Computed values

DFT (PBE) run on BaSrAu10 (space group P6/mmm) (remark: doubtful: it includes the strain energy of another functional's geometry) finished: ΔE_mix vs. P6/mmm BaAu₅ and P6/mmm SrAu₅ = 1.000 meV atom⁻¹